Computed values

1. cubic perovskite rubidium magnesium fluoride: WC VRH Poisson's ratio 0.239, longitudinal acoustic velocity (polycrystalline average) 5.654 km/s, S-wave velocity of the polycrystalline material 3.310 km/s, Debye temperature ΘD from the average sound velocity 459.2 K
2. PZT 50/50 [P4mm], +0.8% uniaxial strain along [100]: PBEsol volume 13.6 Å3/atom